With HSE12s, we obtain for the (100) surface of HfFe4Ge2 [P42/mnm] (10.4 Å film) a calculated VBM–CBM gap of 0.00 eV.
Calculations on a (110) film of CuPdHf (thickness ≈ 7 Å, Mn substituted for the outermost Cu) with PBEsol yield an average distance from each atom to its closest neighbor of 2.675 Å, a thickness excluding van der Waals radii of 4.877 Å and a substituent–host nearest-neighbor distance in the film of 2.710 Å.